N12-SX predicts that the (010) surface of Cd2HgSeTe2 (Cm) (9.0 Å film) (remark: doubtful: it includes the strain energy of another functional's geometry) has a surface formation energy of 0.18 J/m2.
PBEsol+U+SOC predicts that a (11-20)-oriented PuCaO4 surface (R-3m) (slab thickness = 3.8 Å) (remark: doubtful: it includes the strain energy of another functional's geometry) has a surface formation energy of 0.72 J/m2.
PBEsol+D3(BJ) predicts that a (010)-oriented GaBiSe3 surface (P21/m) (slab thickness = 15.6 Å) (remark: doubtful: it includes the strain energy of another functional's geometry) has a surface formation energy of 0.35 J/m2.
r²SCAN predicts that the (100) surface of AgHg2AlSe4 (I-42m) (6.0 Å film) has a surface formation energy of 0.33 J/m2.
GGA-PBEsol gives a (10-10)-oriented Bi2NiAu surface (P-3m1) (slab thickness = 7.5 Å) a surface formation energy of 0.62 J/m2.
SevenNet-l3i5 (machine-learned potential) gives a (010)-oriented Cu2Ti surface (Cmcm) (slab thickness = 6.8 Å) a surface formation energy of 1.42 J/m2.
GGA-PBEsol predicts that a (110)-oriented RhAgCs2F6 surface (Fm-3m) (slab thickness = 6.2 Å) has a surface formation energy of 0.37 J/m2.
r²SCAN+D3(BJ) gives a (100)-oriented HfSi2C3 surface (Imm2) (slab thickness = 4.8 Å) a surface formation energy of 2.51 J/m2.
optB86b-vdW gives a (11-20)-oriented ordered CaCuP0.5As0.5 surface (P-6m2) (slab thickness = 8.1 Å) (remark: doubtful: it includes the strain energy of another functional's geometry) a surface formation energy of 1.20 J/m2.
DFT-LDA gives a (101)-oriented ordered In0.5Ga0.5Te surface (I4/mcm) (slab thickness = 10.4 Å) (remark: doubtful: it includes the strain energy of another functional's geometry) a surface formation energy of 0.52 J/m2.
WC predicts that a (11-20)-oriented ordered ZnS0.5Te0.5 surface (R3m) (slab thickness = 8.1 Å) has a surface formation energy of 0.30 J/m2.
HSE predicts that a (100)-oriented ordered W0.8Mo0.2Si2 surface (C2/m) (slab thickness = 8.3 Å) (remark: doubtful: it includes the strain energy of another functional's geometry) has a surface formation energy of 2.80 J/m2.
r²SCAN+D3(BJ) predicts that the (010) surface of GeSiCSn (Pmm2) (5.6 Å film) has a surface formation energy of 1.40 J/m2.
r²SCAN gives the (100) surface of CaFeNiAs2 (I-4m2) (7.9 Å film) (remark: not the ground state) a surface formation energy of 1.02 J/m2.
HSE gives a (100)-oriented Ni2SrSi surface (Pmmn) (slab thickness = 6.0 Å) (remark: doubtful: it includes the strain energy of another functional's geometry) a surface formation energy of 1.32 J/m2.
DFT-LDA gives a (10-10)-oriented β-sodium azide surface (slab thickness = 8.4 Å) (remark: doubtful: it includes the strain energy of another functional's geometry) a surface formation energy of 0.46 J/m2.